DFT results

crystal  space group  method  theoretical least direct gap [eV]  experiment
Fe5S12  C2/m  hybrid DFT (HSE06)  0.63  -
beta-Pb3(PO4)2  -  DFT (r2SCAN)  3.96  -
ZnCr2O7  C2/c  r2SCAN+U  2.58  -
Ga2O3  P-3m1  hybrid DFT (HSE06)  4.07  Ga2O3 (β, C2/m): smallest direct gap 4.9 eV (ARPES)